Calculated properties

CoRh4Ga5 (space group P4/mmm)
functional: DFT-r2SCAN
real dielectric function ε1(633 nm): 0.34
imaginary part of the dielectric function at 633 nm: 15

UScTc2 (space group P4/mmm)
functional: DFT-r2SCAN
volume-normalized absorption cross section of a small nanosphere in water (400–700 nm): 8.4 μm²/μm³
volume-normalized absorption cross section of a small nanosphere in water (700–1350 nm): 3.6 μm²/μm³

Pa2TeO8 (space group C2/m)
functional: DFT-r2SCAN
Te 5p orbital occupancy per atom: 1.2
VBM-referenced center of mass of the occupied Te 5p partial DOS: -5.56 eV
O 2p orbital occupancy per atom: 4.7
VBM-referenced center of mass of the occupied O 2p partial DOS: -2.30 eV

Li6NBr3 (space group Fm-3m)
functional: DFT-HSE06
calculated bandgap: 3.38 eV

CdIn6Br8 (space group R-3)
functional: r²SCAN+rVV10
me* (∥ ab): 0.49 m₀
c-axis electron effective mass: 0.51 m₀

Li2YbPuF8 (space group I-4)
functional: DFT-r2SCAN
site-projected magnetic moment of Yb: -0.68 μ_B
site-projected magnetic moment of Pu: 4.18 μ_B

ZnNiP2O7 (space group P-1)
functional: r²SCAN+U
E_form: -2.18 eV/atom

NaEuAs2O7 (space group C2)
functional: DFT-r2SCAN
magnetisation μ0M: 0.43 T

NaMnPdO4 (space group Imma)
functional: r²SCAN+U
Mn NQCC (absolute value): 38.1 MHz
highest Mn NQR frequency: 10.4 MHz

Li4AlCrO6 (space group C2)
functional: r²SCAN+U
formation energy relative to the convex hull: 68 meV/atom
ρ: 3.45 g/cm3

Rb2UNpN4 (space group P2/m)
functional: DFT-r2SCAN
absolute value of the spin moment μS at the U site (SOC included): 0.46 μ_B
absolute value of the spin moment μS at the Np site (SOC included): 2.12 μ_B
total spin mag. moment incl. SO coupling: 2.77 μB per formula unit

Mg2NiF6 (space group P42/mnm)
functional: r²SCAN+U shifted to the HSE06 gap
refractive index in the long-wavelength limit: 1.44
ε∞: 2.06
refractive index at 589 nm: 1.44
long-wavelength birefringence: 0.020
optical anisotropy Δn (589 nm): 0.020
Abbe number: 98

ψ-Au3In2
functional: DFT-r2SCAN
distance between the nearest gold and indium atoms: 2.77 angstrom
dNN(Au–Au): 2.89 angstrom

IrVI6 (space group P-31m)
functional: DFT-HSE06
size of the largest magnetic moment inside any vanadium atomic sphere: 1.96 μ_B

ZnInF4 (space group P1)
functional: DFT-HSE06
calculated bandgap: 3.70 eV

ScCuAu4Zn2 (space group R-3m)
functional: DFT-r2SCAN
real dielectric function ε1(633 nm): -11
imaginary part of the dielectric function at 633 nm: 15

Cs3CeAc3S8 (space group R-3m)
functional: r²SCAN+rVV10
Cs 5p orbital occupancy per atom: 6.0
VBM-referenced center of mass of the occupied Cs 5p partial DOS: -7.36 eV
Ce 5d orbital occupancy per atom: 2.1
Ce 4f orbital occupancy per atom: 1.0
VBM-referenced center of mass of the occupied Ce 4f partial DOS: -0.37 eV
Ac 6d orbital occupancy per atom: 1.7

CaPd6Au6 (space group Immm)
functional: DFT-r2SCAN
density of states at the Fermi level: 0.47 per eV per atom

NaHgScCl6 (space group P-31c)
functional: r²SCAN+rVV10
Hg 5d orbital occupancy per atom: 10
VBM-referenced center of mass of the occupied Hg 5d partial DOS: -4.96 eV
Sc 3d orbital occupancy per atom: 1.5
Cl 3p orbital occupancy per atom: 5.5
VBM-referenced center of mass of the occupied Cl 3p partial DOS: -1.53 eV

PdTeO3 (space group P21/m)
functional: r²SCAN+rVV10 shifted to the HSE06 gap
index of refraction at 589 nm along a principal axis tilted 19° from a: 2.33
refractive index (589 nm, 32° from c): 2.42
index of refraction for b-polarized light (589 nm): 2.52

c-sodium thioantimonate
functional: r²SCAN + spin-orbit coupling
VB split-off energy: 0.044 eV
spin splitting ΔEVB: 0.00 meV
conduction-band spin splitting: 0.00 meV

Ag2ZnSn (space group P4/mmm)
functional: DFT-r2SCAN
ρ × λ (worst axis): 10.0 ×10⁻¹⁶ Ω m²

PtZnGa (space group P42/mmc)
functional: DFT-r2SCAN
remark: metallic, and in good metals electrons carry most of the heat
K/μ: 8.92
vl: 3.72 km s⁻¹
transverse sound velocity: 1.16 km s⁻¹
average acoustic velocity: 1.32 km s⁻¹
ΘD: 152 K
κph,min: 0.50 W m-1 K-1

hcp indium (space group P63/mmc)
functional: DFT-r2SCAN
In 5s orbital occupancy per atom: 1.3
centre of gravity of the occupied In 5s states with respect to the Fermi energy: -4.44 eV
In 5p orbital occupancy per atom: 1.7
centre of gravity of the occupied In 5p states with respect to the Fermi energy: -3.64 eV

Cs2Sc2HfS6 (space group C2/m)
functional: r²SCAN+rVV10 shifted to the HSE06 gap
RI (λ = 589 nm, ⊥ ab plane): 2.30
refractive index n along [100] at λ = 589 nm: 2.51
index of refraction for b-polarized light (589 nm): 2.51

Sr3In2O5F2 (space group I4/mmm)
functional: r²SCAN shifted to the HSE06 gap
refractive index for 589 nm light polarised normal to the c axis: 1.82
n (E ∥ c, λ = 589 nm): 1.79

YbAgF4 (space group I4/mcm)
functional: DFT-r2SCAN
electron effective mass for density of states calculations: 48 m₀
Nc at 300 K: 8.4e+21 cm⁻³
E(next same-spin CB) − E(lowest CB): 2.46 eV
mh: 7.9 m₀
valence-band density-of-states effective mass: 20 m₀
effective density of states at the valence band edge at 300 K: 2.2e+21 cm⁻³

V3NiPt4 (space group Pmmm)
functional: DFT-r2SCAN
largest on-site spin moment (sphere-integrated): 1.57 μ_B

SnGe3Se4 (space group Pmn21)
functional: DFT-HSE06
calculated lowest direct bandgap: 0.81 eV
calculated band gap including spin-orbit coupling: 0.79 eV
calculated spin-orbit-corrected direct band-gap energy: 0.79 eV

SrIrF6 (space group C2/m)
functional: DFT-r2SCAN
Sr-site Vzz: -3.35 ×10²¹ V/m²
Sr quadrupolar asymmetry parameter ηQ: 0.53
Sr NQCC (absolute value): 24.7 MHz
highest Sr NQR frequency: 4.02 MHz

Li2Tm3Ge3 (space group Cmcm)
functional: DFT-r2SCAN
avg. Bader charge (Li): 0.83 e
avg. Bader charge (Tm): 1.41 e
avg. Bader charge (Ge): -1.96 e

Ca3VI8 (space group R-3m)
functional: r²SCAN+U+rVV10
effective mass of holes in the a–b plane: 8.5 m₀
m*h,∥c: 16 m₀